Relaxed structures from a DFT study of La on Al's site near the interface of amorphous Al2O3 on amorphous InGaZnO4

They can include metastable forms and reference structures, such as a clean host or a free molecule. Learned potentials proposed many of the starting structures, and made any amorphous part.

A periodic cell (Al51Ga20In20LaO158Zn20, charge -1, net moment 1 μB), relaxed in r2SCAN:
270
Lattice="11 0 0 0 11 0 0 0 25.6374" pbc="T T T"
Ga 8.255 3.818 0.12
O 0.383 9.909 0.19
O 8.031 10.136 0.194
O 5.366 7.038 0.368
In 2.517 3.807 0.46
Zn 3.514 0.534 0.613
La 5.979 9.288 0.59
Zn 8.255 0.844 1.035
Ga 5.623 5.252 1.023
In 9.556 9.071 1.032
O 8.97 5.232 1.107
In 10.911 6.091 1.11
In 3.388 7.217 1.091
O 1.347 7.686 1.097
O 5.848 3.139 1.174
O 8.944 2.579 1.526
O 3.771 5.156 1.453
O 3.437 9.773 1.518
O 3.007 2.113 1.642
Zn 10.886 2.863 1.633
O 0.24 0.941 1.687
Zn 1.563 9.609 1.785
O 0.833 4.416 2.171
O 5.701 0.086 2.367
Ga 5.788 1.91 2.495
O 9.671 7.494 2.492
O 8.882 10.549 2.642
O 6.381 5.567 2.782
Zn 8.42 5.741 2.939
O 4.346 7.689 3.017
Ga 10.488 0.243 3.224
O 0.496 9.647 3.447
Ga 2.858 1.963 3.452
Zn 8.844 2.781 3.548
O 1.166 6.681 3.632
In 4.257 9.847 3.555
O 7.207 1.872 3.684
O 4.636 2.557 3.844
Zn 5.016 4.58 3.871
Ga 1.363 4.828 3.926
Ga 10.803 7.885 3.917
O 2.835 0.286 4.147
O 9.326 4.475 4.21
Zn 2.977 7.05 4.3
In 6.043 7.237 4.338
In 7.451 10.831 4.298
O 1.661 2.971 4.352
O 3.25 5.119 4.518
O 6.074 9.303 4.455
O 10.146 1.444 4.558
O 7.958 6.846 5.011
O 3.028 8.772 5.144
Zn 1.598 10.055 5.079
O 6.215 4.136 5.435
Ga 5.679 2.362 5.51
Zn 0.114 2.908 5.655
O 10.708 8.062 5.705
O 8.835 10.077 5.684
O 0.844 4.882 5.831
O 6.617 0.887 5.998
In 8.294 4.932 5.954
O 5.037 6.753 6.138
In 2.781 4.017 6.34
O 4.101 2.28 6.553
Zn 0.328 6.5 6.73
In 8.737 8.193 6.659
In 9.836 0.515 6.771
O 0.905 10.703 6.766
In 3.937 8.266 6.987
Zn 2.709 0.885 7.093
O 9.685 2.638 7.064
O 1.467 2.522 7.172
O 4.178 10.367 7.347
Zn 5.642 5.368 7.408
O 9.445 6.223 7.367
O 1.803 7.627 7.61
O 7.395 4.441 7.789
O 7.01 8.773 7.799
In 6.396 10.813 7.757
Ga 0.854 9.227 7.916
O 3.975 4.476 7.996
O 8.424 0.407 8.383
In 8.042 2.572 8.546
Ga 4.354 2.699 8.533
O 10.137 8.886 8.482
O 6.026 1.889 8.636
In 0.23 3.088 8.791
Zn 8.523 5.538 9.01
O 3.288 1.163 9.095
O 4.204 8.306 9.105
O 5.915 6.085 9.298
Ga 3.865 10.203 9.252
O 10.906 1.088 9.399
O 1.948 9.737 9.376
Zn 2.255 7.56 9.596
O 9.431 3.855 9.654
In 6.319 8.134 9.676
O 5.652 10.424 9.9
Zn 1.601 0.535 10.042
O 1.672 3.909 10.027
Ga 9.983 7.931 10.09
O 8.314 7.081 10.222
In 9.345 0.183 10.403
O 4.511 3.396 10.385
Ga 4.697 5.264 10.381
O 0.479 6.938 10.397
Zn 5.992 1.379 10.567
O 7.931 1.719 10.671
O 3.194 6.377 10.791
Ga 2.85 3.004 11.206
O 9.769 9.367 11.294
In 1.206 5.345 11.621
O 2.135 1.385 11.654
In 9.162 3.029 11.714
O 3.407 9.347 11.821
O 5.427 5.914 12.044
Zn 7.507 6.357 11.979
Ga 4.229 7.504 11.981
O 5.921 8.456 11.979
O 5.164 1.239 12.276
O 10.976 3.671 12.288
Zn 5.048 10.325 12.318
O 10.084 1.016 12.535
O 8.116 4.639 12.452
O 2.821 4.209 12.571
Ga 0.899 1.235 12.987
Ga 9.821 8.936 13.103
O 8.316 7.782 13.238
Ga 2.307 9.125 13.315
O 0.563 8.281 13.417
Zn 4.337 4.894 13.461
O 3.267 7.349 13.514
O 0.562 5.628 13.644
Ga 5.931 2.041 13.698
O 7.796 2.203 13.754
Ga 6.7 8.459 13.794
O 1.525 10.754 13.894
O 5.876 3.845 14.027
O 6.274 10.221 14.046
Al 0.07 4.004 14.086
Al 7.739 4.09 14.082
O 0.88 2.434 14.341
O 9.534 9.98 14.583
Al 0.652 6.997 14.656
In 9.308 1.097 14.768
O 9.431 3.802 14.845
O 7.462 5.607 15.048
O 3.134 9.251 15.087
O 5.739 7.625 15.229
Al 3.653 7.527 15.336
O 5.328 1.47 15.392
O 4.138 5.714 15.364
O 10.21 7.261 15.619
O 1.986 6.792 15.735
Al 1.966 10.449 15.65
Al 6.19 10.944 15.659
O 3.075 3.422 15.82
Al 5.834 5.716 15.85
O 0.684 4.275 16.039
Al 1.413 2.528 16.073
Al 2.469 5.08 16.106
Al 8.641 6.519 16.059
Al 9.846 9.007 16.07
O 7.834 0.322 16.203
O 2.263 1.017 16.297
O 8.186 8.283 16.334
Al 4.593 2.773 16.432
O 0.494 9.667 16.37
O 10.527 1.882 16.491
Al 9.8 3.582 16.669
O 5.743 4.121 16.793
O 5.534 9.769 16.769
Al 6.516 8.25 16.935
O 8.067 2.808 17.217
O 8.926 5.152 17.176
O 3.994 7.68 17.322
O 6.671 6.414 17.371
Al 7.289 4.323 17.631
O 2.736 10.167 17.662
Al 7.876 1.153 17.767
O 4.279 1.947 17.945
O 2.546 5.246 17.882
Al 4.217 9.345 17.865
O 1.541 2.609 18.04
Al 2.629 1.058 18.15
Al 1.024 9.576 18.09
Al 2.833 6.891 18.439
O 10.305 3.522 18.485
O 10.212 9.09 18.526
O 6.471 0.549 18.641
Al 10.864 1.796 18.585
Al 1.164 4.321 18.639
O 1.421 7.929 18.566
O 9.306 0.798 18.732
O 6.769 8.534 18.698
O 0.873 0.239 18.774
O 0.111 5.742 18.868
Al 7.218 6.839 19.137
Al 9.451 5.048 19.229
Al 10.717 7.434 19.242
O 7.515 4.716 19.333
O 8.954 6.848 19.306
Al 5.093 1.474 19.488
O 4.571 9.48 19.591
Al 9.444 10.276 19.622
Al 6.349 9.944 19.834
O 3.334 0.856 19.905
O 3.533 6.729 20.074
O 1.87 4.256 20.341
O 0.417 1.946 20.404
O 5.977 2.848 20.404
O 6.025 6.365 20.35
O 7.989 10.127 20.512
Al 0.932 0.232 20.659
O 1.938 9.736 20.717
Al 6.21 4.631 20.792
O 5.684 0.403 20.929
Al 3.641 10.316 20.93
O 9.764 4.729 20.959
O 0.116 7.483 20.966
O 10.409 10.405 21.041
Al 2.947 5.439 21.108
Al 4.965 7.524 21.199
Al 1.245 3.022 21.457
O 6.215 8.796 21.475
Al 6.652 1.742 21.687
O 4.386 4.531 21.662
Al 1.65 8.19 21.724
Al 0.054 5.823 21.809
O 3.565 8.495 21.983
O 8.261 2.401 22.222
O 1.841 6.322 22.163
Al 7.616 9.593 22.17
Al 8.857 4.282 22.447
O 7.15 4.89 22.354
O 0.967 0.483 22.472
O 2.632 2.501 22.491
O 3.797 0.036 22.635
O 0.456 4.031 22.631
Al 10.614 10.229 22.817
Al 4.143 3.295 22.886
O 7.175 0.176 23.032
O 5.087 6.762 22.992
O 9.114 9.096 22.972
O 5.547 2.189 23.075
O 9.8 6.032 23.05
Al 2.42 0.888 23.242
O 0.805 8.89 23.23
Al 5.334 0.144 23.55
Al 4.165 8.145 23.629
Al 8.474 1.396 23.698
Al 6.529 5.982 23.707
Al 9.204 7.486 23.786
O 9.993 0.542 24.139
O 5.264 9.435 24.109
O 9.324 3.758 24.191
O 7.569 7.248 24.229
Al 0.088 3.975 24.313
O 4.08 3.471 24.648
O 2.837 7.995 24.747
O 2.118 0.607 24.91
Al 1.064 8.376 24.941
O 6.569 4.678 25.049
O 7.517 2.079 25.051
Al 5.694 2.591 25.058
O 5.144 0.835 25.206
O 1.048 5.148 25.204
O 10.301 7.657 25.199
O 0.542 2.603 25.35
Al 0.415 0.751 25.445

A periodic cell (Al51Ga20In20LaO158Zn20), relaxed in r2SCAN:
270
Lattice="11 0 0 0 11 0 0 0 25.6374" pbc="T T T"
Ga 8.245 3.78 0.132
O 0.413 9.911 0.209
O 8.039 10.065 0.168
O 5.372 7.011 0.422
In 2.498 3.786 0.451
Zn 3.535 0.595 0.584
La 5.993 9.264 0.612
Ga 5.624 5.219 1.022
In 9.577 9.085 1.03
Zn 7.993 0.776 1.108
O 8.975 5.182 1.129
In 10.906 6.094 1.124
In 3.379 7.141 1.092
O 1.367 7.698 1.133
O 5.879 3.203 1.17
O 3.765 5.108 1.474
O 3.012 2.124 1.65
O 8.88 2.509 1.581
Zn 10.821 2.859 1.608
O 3.524 9.894 1.595
O 0.3 0.959 1.695
Zn 1.629 9.632 1.764
O 6.189 0.281 2.192
O 0.784 4.399 2.19
Ga 5.898 2.042 2.542
O 9.662 7.489 2.485
O 8.927 10.533 2.652
O 6.361 5.559 2.815
Zn 8.409 5.722 2.932
O 4.245 7.639 3.042
Ga 10.52 0.252 3.195
Ga 2.859 1.951 3.447
O 0.531 9.645 3.436
Zn 8.893 2.779 3.566
In 4.187 9.773 3.622
O 1.12 6.649 3.664
O 4.63 2.555 3.833
O 7.176 2.053 3.914
Zn 4.964 4.585 3.888
Ga 1.315 4.794 3.942
Ga 10.793 7.897 3.901
O 6.124 9.285 4.115
O 2.864 0.289 4.205
O 9.31 4.498 4.234
In 7.459 10.875 4.241
Zn 2.915 7.017 4.345
In 6.014 7.22 4.299
O 1.654 2.941 4.363
O 3.206 5.096 4.541
O 10.152 1.418 4.559
O 7.913 6.863 5.027
Zn 1.567 10.053 5.089
O 2.992 8.753 5.177
Ga 5.711 2.349 5.489
O 6.133 4.177 5.504
Zn 0.119 2.852 5.674
O 10.681 8.068 5.691
O 8.778 10.089 5.693
O 6.45 0.74 5.94
O 0.819 4.843 5.857
In 8.256 4.949 5.952
O 5.015 6.777 6.113
In 2.767 3.977 6.342
O 4.112 2.272 6.549
Zn 0.298 6.489 6.701
In 8.716 8.194 6.651
In 9.829 0.473 6.804
O 0.877 10.677 6.77
In 3.894 8.225 7.027
Zn 2.746 0.858 7.083
O 9.687 2.586 7.072
O 1.472 2.473 7.179
Zn 5.617 5.329 7.36
O 9.421 6.226 7.354
O 4.133 10.322 7.357
O 1.776 7.605 7.611
O 7.406 4.414 7.788
O 6.986 8.746 7.787
In 6.384 10.789 7.763
Ga 0.837 9.209 7.925
O 3.951 4.465 7.995
O 8.405 0.385 8.39
Ga 4.356 2.685 8.524
O 10.116 8.87 8.47
O 6.031 1.874 8.616
In 8.048 2.555 8.56
In 0.234 3.053 8.793
Zn 8.522 5.519 9.005
O 3.299 1.137 9.098
O 4.186 8.283 9.129
O 5.889 6.072 9.247
O 10.903 1.038 9.349
Ga 3.854 10.179 9.274
O 1.928 9.712 9.382
O 9.444 3.839 9.648
Zn 2.219 7.548 9.614
In 6.308 8.108 9.671
O 5.662 10.399 9.868
Zn 1.6 0.524 10.032
O 1.666 3.89 10.018
Ga 9.959 7.918 10.084
O 8.293 7.065 10.205
Ga 4.68 5.255 10.348
In 9.358 0.189 10.431
O 4.508 3.384 10.366
O 0.448 6.915 10.384
Zn 5.991 1.35 10.554
O 7.928 1.717 10.661
O 3.174 6.359 10.784
Ga 2.853 2.993 11.2
O 9.743 9.35 11.28
O 2.132 1.376 11.637
In 1.195 5.327 11.619
In 9.156 3.018 11.728
O 3.408 9.348 11.802
O 5.42 5.903 12.007
Zn 7.495 6.354 11.985
Ga 4.226 7.491 11.966
O 5.92 8.444 11.964
O 5.173 1.223 12.262
O 10.977 3.652 12.287
O 8.123 4.642 12.444
Zn 5.033 10.313 12.356
O 10.094 0.995 12.463
O 2.821 4.197 12.563
Ga 0.895 1.221 12.973
Ga 9.819 8.934 13.098
O 8.313 7.783 13.225
Ga 2.305 9.118 13.304
O 0.558 8.274 13.396
Zn 4.341 4.882 13.452
O 3.267 7.35 13.497
O 0.547 5.622 13.629
Ga 5.944 2.03 13.684
O 7.816 2.192 13.726
Ga 6.7 8.453 13.796
O 1.526 10.745 13.88
O 5.886 3.833 13.998
O 6.268 10.215 14.043
Al 0.067 3.996 14.092
Al 7.739 4.093 14.076
O 0.845 2.403 14.338
Al 0.646 6.991 14.643
O 9.538 9.991 14.57
In 9.309 1.104 14.793
O 9.422 3.79 14.844
O 7.458 5.612 15.034
O 3.135 9.248 15.072
O 5.735 7.626 15.222
O 4.14 5.709 15.345
Al 3.652 7.524 15.328
O 5.333 1.47 15.377
O 10.204 7.263 15.604
Al 1.969 10.444 15.644
O 1.986 6.785 15.715
Al 6.186 10.942 15.66
O 3.074 3.416 15.805
Al 5.833 5.723 15.848
O 0.683 4.267 16.012
Al 1.411 2.521 16.069
Al 2.468 5.074 16.096
Al 8.636 6.52 16.056
Al 9.846 9.009 16.062
O 7.831 0.32 16.203
O 2.264 1.013 16.288
O 8.184 8.289 16.319
Al 4.594 2.771 16.423
O 0.494 9.666 16.361
O 10.524 1.879 16.497
Al 9.795 3.58 16.673
O 5.747 4.122 16.779
O 5.531 9.765 16.768
Al 6.52 8.254 16.938
O 8.066 2.803 17.218
O 8.924 5.15 17.166
O 3.992 7.675 17.314
O 6.677 6.418 17.364
Al 7.289 4.32 17.627
O 2.738 10.162 17.653
Al 7.877 1.148 17.773
O 4.284 1.945 17.938
O 2.542 5.243 17.872
Al 4.217 9.338 17.868
O 1.542 2.608 18.032
Al 2.633 1.055 18.145
Al 1.024 9.573 18.084
Al 2.832 6.886 18.436
O 10.305 3.521 18.485
O 10.213 9.088 18.523
O 6.472 0.542 18.642
Al 10.865 1.793 18.589
Al 1.168 4.317 18.645
O 1.422 7.927 18.561
O 9.308 0.794 18.735
O 6.775 8.533 18.7
O 0.878 0.236 18.771
O 0.114 5.738 18.872
Al 7.222 6.838 19.138
Al 9.454 5.047 19.236
Al 10.721 7.432 19.243
O 7.516 4.72 19.327
O 8.959 6.846 19.306
Al 5.098 1.474 19.486
O 4.575 9.473 19.595
Al 9.448 10.27 19.624
Al 6.354 9.943 19.84
O 3.341 0.853 19.9
O 3.531 6.729 20.073
O 1.873 4.253 20.344
O 0.422 1.942 20.403
O 5.986 2.847 20.4
O 6.027 6.367 20.351
O 7.994 10.122 20.518
Al 0.937 0.226 20.657
O 1.947 9.732 20.721
Al 6.213 4.631 20.786
O 5.69 0.404 20.933
Al 3.648 10.318 20.929
O 9.766 4.728 20.967
O 0.122 7.479 20.968
O 10.417 10.396 21.042
Al 2.95 5.439 21.108
Al 4.967 7.524 21.203
Al 1.248 3.018 21.459
O 6.216 8.797 21.488
Al 6.658 1.745 21.689
O 4.392 4.536 21.66
Al 1.657 8.185 21.724
Al 0.059 5.821 21.814
O 3.567 8.487 21.994
O 8.27 2.386 22.24
O 1.846 6.317 22.17
Al 7.626 9.586 22.175
O 7.163 4.885 22.342
Al 8.861 4.258 22.449
O 0.976 0.478 22.471
O 2.64 2.498 22.489
O 3.808 0.031 22.639
O 0.46 4.024 22.637
Al 10.624 10.222 22.817
Al 4.145 3.3 22.883
O 7.178 0.165 23.046
O 5.097 6.76 23.006
O 9.125 9.084 22.976
O 5.559 2.21 23.075
O 9.827 6.022 23.076
Al 2.429 0.886 23.236
O 0.82 8.886 23.241
Al 5.343 0.133 23.556
Al 4.172 8.144 23.636
Al 8.479 1.373 23.717
Al 6.547 5.971 23.693
Al 9.216 7.478 23.799
O 10.008 0.527 24.145
O 5.262 9.432 24.138
O 9.32 3.753 24.206
O 7.582 7.228 24.245
Al 0.079 4 24.314
O 4.074 3.477 24.65
O 2.856 8 24.782
O 2.12 0.622 24.91
Al 1.076 8.374 24.95
Al 5.705 2.614 25.034
O 6.57 4.663 25.024
O 7.515 2.063 25.066
O 5.149 0.861 25.193
O 1.05 5.16 25.224
O 10.322 7.652 25.217
Al 0.415 0.758 25.444
O 0.533 2.619 25.356

A periodic cell (Al51Ga20In20LaO158Zn20), relaxed in r2SCAN:
270
Lattice="11 0 0 0 11 0 0 0 25.6374" pbc="T T T"
O 0.688 10.075 0.03
Ga 8.26 3.855 0.078
O 7.726 9.836 0.057
O 5.329 6.73 0.233
In 2.43 3.832 0.356
In 9.66 9.978 0.522
La 7.326 7.655 0.554
Zn 6.786 0.332 0.675
Zn 3.563 0.565 0.689
O 8.735 5.541 0.929
Ga 5.408 5.04 1.041
O 5.719 3.165 1.113
In 3.445 7.315 1.08
O 1.349 7.778 1.123
In 10.826 6.28 1.253
O 0.107 0.996 1.528
O 8.89 2.907 1.546
Zn 10.8 2.975 1.51
O 3.595 5.176 1.506
O 2.905 2.182 1.644
O 3.357 9.841 1.556
Zn 1.501 9.642 1.835
O 0.567 4.528 2.3
O 5.762 0.32 2.351
O 8.815 10.618 2.459
Ga 5.801 2.143 2.585
O 9.491 7.423 2.622
O 6.324 5.597 2.755
Zn 8.419 5.693 2.965
O 4.308 7.683 3.003
Ga 10.373 0.316 3.1
Ga 2.807 2.067 3.447
In 4.255 9.895 3.445
Zn 8.84 2.877 3.472
O 0.397 9.75 3.455
O 1.038 6.802 3.682
O 7.16 2.085 3.81
O 4.569 2.713 3.861
Zn 4.918 4.726 3.947
Ga 10.632 7.999 3.937
Ga 1.265 4.934 3.96
O 2.863 0.375 4.114
In 7.373 10.926 4.109
Zn 2.856 7.16 4.237
O 9.267 4.532 4.301
O 6.053 9.352 4.31
O 1.643 3.069 4.404
In 5.969 7.295 4.356
O 10.127 1.517 4.453
O 3.156 5.247 4.567
Zn 1.594 10.186 5.022
O 7.831 6.891 5.11
O 2.994 8.867 5.087
Ga 5.639 2.434 5.508
O 6.111 4.241 5.507
O 8.743 10.104 5.483
Zn 0.065 3.026 5.653
O 10.598 8.157 5.745
O 6.457 0.857 5.882
O 0.788 4.963 5.878
In 8.224 4.988 6.008
O 4.979 6.847 6.162
In 2.731 4.073 6.356
In 9.754 0.59 6.474
O 4.066 2.338 6.575
In 8.629 8.263 6.612
Zn 0.239 6.583 6.728
O 0.807 10.769 6.71
O 9.636 2.665 6.983
In 3.805 8.323 6.955
Zn 2.656 0.963 7.117
O 1.415 2.566 7.178
O 4.069 10.424 7.318
Zn 5.586 5.417 7.395
O 9.376 6.318 7.412
O 1.701 7.731 7.601
In 6.295 10.848 7.66
O 7.355 4.449 7.821
O 6.992 8.842 7.808
Ga 0.775 9.339 7.91
O 3.937 4.521 8.006
O 8.387 0.435 8.111
In 8.042 2.565 8.507
Ga 4.356 2.74 8.539
O 6.026 1.892 8.614
O 10.07 9.063 8.608
In 0.22 3.072 8.831
Zn 8.5 5.524 9.037
O 3.265 1.206 9.13
O 4.14 8.36 9.061
Ga 3.821 10.259 9.228
O 5.876 6.14 9.273
O 1.899 9.796 9.368
O 10.902 1.115 9.508
O 9.395 3.806 9.629
Zn 2.232 7.636 9.592
In 6.259 8.171 9.668
O 5.643 10.424 9.804
In 9.311 10.91 9.949
O 1.717 3.891 9.995
Ga 9.965 7.899 10.123
Zn 1.583 0.539 10.165
O 8.294 7.077 10.223
O 4.545 3.423 10.363
Ga 4.684 5.291 10.373
O 0.475 6.928 10.353
Zn 6.062 1.294 10.543
O 8.028 1.489 10.573
O 3.19 6.428 10.769
Ga 2.893 2.989 11.188
O 9.768 9.377 11.282
In 1.257 5.347 11.572
O 2.173 1.4 11.736
In 9.162 2.812 11.717
O 3.381 9.371 11.846
O 5.897 8.495 11.937
O 5.442 5.934 12.024
Zn 7.527 6.268 11.97
Ga 4.226 7.522 11.984
O 10.948 3.69 12.132
O 5.214 1.239 12.245
O 8.141 4.527 12.391
Zn 5.006 10.339 12.395
O 2.879 4.244 12.503
O 10.16 1.124 12.811
Ga 0.984 1.28 13.13
Ga 9.818 8.915 13.077
O 8.312 7.742 13.181
Ga 2.298 9.127 13.35
O 0.573 8.25 13.394
Zn 4.356 4.909 13.465
O 3.285 7.334 13.519
O 0.629 5.57 13.635
Ga 5.941 2.047 13.694
O 7.804 2.187 13.767
Ga 6.709 8.432 13.758
Al 0.014 3.97 13.878
O 5.892 3.849 14.01
O 6.272 10.193 14.038
O 1.531 10.749 13.971
Al 7.777 4.06 14.057
O 1.051 2.635 14.351
Al 0.691 6.951 14.632
O 9.516 9.917 14.56
In 9.318 1.052 14.806
O 9.505 3.838 14.824
O 7.49 5.571 15.028
O 3.135 9.221 15.103
O 5.773 7.602 15.208
Al 3.683 7.502 15.342
O 5.344 1.446 15.379
O 4.173 5.692 15.376
O 10.234 7.202 15.567
O 2.009 6.753 15.734
Al 1.978 10.412 15.725
Al 6.21 10.919 15.652
O 3.101 3.411 15.895
Al 5.871 5.665 15.854
Al 8.681 6.455 16.046
Al 9.858 8.941 16.009
Al 1.425 2.53 16.128
O 7.857 0.258 16.212
Al 2.524 5.07 16.168
O 2.261 1.002 16.319
O 8.228 8.217 16.34
O 10.571 1.868 16.42
O 0.733 4.264 16.441
O 0.469 9.624 16.406
Al 4.616 2.728 16.454
Al 9.872 3.558 16.687
O 5.787 4.066 16.798
O 5.56 9.741 16.762
Al 6.548 8.217 16.918
O 8.12 2.735 17.17
O 8.947 5.104 17.174
O 4.022 7.672 17.298
O 6.688 6.383 17.371
Al 7.35 4.238 17.614
O 2.724 10.12 17.646
Al 7.929 1.098 17.775
Al 4.232 9.333 17.848
O 4.3 1.858 17.944
O 2.636 5.254 17.934
O 1.549 2.522 18.132
Al 1.001 9.519 18.125
Al 2.631 1.006 18.181
Al 2.884 6.904 18.445
Al 1.147 4.315 18.488
O 10.276 3.445 18.566
O 1.443 7.889 18.609
O 10.238 9.03 18.638
O 6.524 0.489 18.653
Al 10.911 1.762 18.728
O 6.84 8.511 18.681
O 9.357 0.757 18.757
O 0.9 0.167 18.857
O 0.092 5.695 18.906
Al 7.245 6.821 19.124
O 7.56 4.574 19.327
Al 9.465 4.978 19.321
Al 10.732 7.378 19.314
O 8.959 6.771 19.404
Al 5.11 1.386 19.472
O 4.613 9.435 19.563
Al 9.497 10.255 19.682
Al 6.396 9.892 19.805
O 3.347 0.788 19.933
O 3.607 6.75 20.057
O 1.849 4.251 20.278
O 6.074 6.281 20.319
O 5.995 2.714 20.389
O 0.448 1.866 20.523
O 8.017 10.134 20.552
Al 1.036 0.162 20.736
Al 6.21 4.515 20.68
O 2.054 9.683 20.84
O 5.633 0.281 20.922
Al 2.995 5.398 20.979
O 0.179 7.399 21.028
Al 3.786 10.268 20.984
O 9.768 4.694 21.108
O 10.481 10.366 21.096
Al 5.02 7.425 21.219
Al 1.339 3.016 21.433
O 4.42 4.489 21.524
O 6.274 8.699 21.462
Al 6.547 1.61 21.741
Al 0.218 5.731 21.84
Al 1.767 8.104 21.777
O 1.998 6.266 22.131
O 3.688 8.404 22.078
O 8.259 2.13 22.233
O 7.183 4.677 22.215
Al 7.633 9.524 22.165
Al 8.771 3.878 22.328
O 2.754 2.406 22.352
O 1.048 0.378 22.616
O 0.645 4.022 22.655
Al 4.155 3.337 22.824
Al 10.695 10.141 22.838
O 3.933 10.91 22.776
O 5.202 6.612 22.969
O 9.139 9.047 22.971
O 7.081 0.038 23.105
O 5.607 2.357 23.066
Al 2.566 0.877 23.232
O 0.804 8.755 23.261
O 10.394 6.066 23.377
Al 6.611 5.726 23.543
Al 4.296 7.962 23.731
Al 8.389 1.215 23.784
Al 9.466 7.464 23.751
Al 5.364 10.726 23.823
O 7.81 6.909 24.04
O 9.265 3.817 24.084
Al 10.992 4.384 24.227
O 9.949 0.411 24.261
O 5.415 9.111 24.399
O 4.04 3.563 24.588
O 2.869 7.893 24.753
O 2.292 0.962 24.919
Al 5.71 2.676 24.913
O 6.57 4.506 24.924
Al 1.133 8.376 24.985
O 7.492 1.972 25.103
O 5.176 0.864 25.203
Al 0.579 0.98 25.349
O 0.482 2.811 25.256
O 10.157 7.956 25.342
O 0.985 5.31 25.369
